| compound | space group | system | measured | method | remark | result |
|---|---|---|---|---|---|---|
| Na3 Sb1 | No. 25 | - | Na3 Sb1 (hexagonal, P63/mmc): density = 2.67 g/cm³ (calculated density) | PBE | - | volumetric mass density 2.739 g cm⁻³; average distance from each atom to its closest neighbor 3.284 Å; lattice constant a 3.610 Å; lattice parameter b 5.432 Å; length of lattice vector c 5.896 Å; ⟨d⟩ from the Na site to its 12 NNs 3.459 Å |
| ordered Mg0.5Zn0.5O | No. 166 | (0001) biaxial strain, ε∥ = +2%, ε⊥ = 0 | Mg0.5Zn0.5O (alloy): band gap = 4.5 eV (film, metastable solid solution) | PBE | - | theoretical Eg 2.18 eV |
| ordered GaP0.5As0.5 | No. 115 | in the Al2PAs lattice | - | GFN1-xTB (tight binding) | - | Hill-averaged shear modulus GH 37.36 GPa; polycrystalline Young's modulus (Hill) 98.68 GPa; second-order elastic constant C11 150.0 GPa; second-order elastic constant C12 49.74 GPa; second-order elastic constant C13 75.38 GPa; second-order elastic constant C33 124.4 GPa |
| C7 Ge1 Si4 | No. 174 | +1.5% [11-20]/[1-100] shear strain | - | PBE+D3 | doubtful: the gap is so narrow that the bands may be inverted | mh* (harmonic average over directions) 0.135 m_e |